## Sn2SSe (Amm2), sheet, 1 layer
HSE06@PBE results
remark: doubtful
ionisation energy: 4.61 eV